Compound, Symmetry, System, Method, Remark, Cell volume per atom [Å³ per atom]
KYGa2Sb2, Pmm2, -, SevenNet-l3i5 (machine-learned potential), doubtful: it relaxed to a cell whose proportions differ from the given one's by over 8%, 30.0
SnGeSi2O8, Cmmm, +0.8% biaxial strain in the (001) plane, rigid-ion Morse (force field), -, 9.6